Ta8Si3C (space group P422)
functional: hybrid DFT (HSE06)
density of states within about 0.4 eV of the Fermi energy: 0.400 states/eV per atom

NiPtTi2Si2 (space group Pmn21)
functional: DFT (r2SCAN)
remark: doubtful: the average over energy may be far from the value at the Fermi level itself, and can even change the other way
density of states within about 0.4 eV of the Fermi energy: 0.421 states/eV per atom